DFT results

| formula | space group | system | theory | mean atomic volume [Å3/atom] |
|---|---|---|---|---|
| BaNa₄Sb₂ | #166 | - | B3PW91 | 32 |
| Zn₄CaS₄Se | #160 | - | PET-OMAD-S+D3(BJ) (machine-learned potential) | 21 |
| Ba2CuAgCd2S5 | Cm | - | PET-OMAD-S+D3(BJ) (machine-learned potential) | 22 |
| AlLiCs₂Cl₆ | #164 | - | r2SCAN-L | 26 |
| In₂AgSrGe | #107 | - | r²SCAN | 25 |
| RbK2H2F | I4/mmm | - | LDA | 20 |
| ZnPd₆Hf | #123 | -0.75% equibiaxial strain in (001) | SevenNet-0 (machine-learned potential) | 16 |
| AlBa | #63 | - | PET-MAD-S 1.6 (machine-learned potential) | 38 |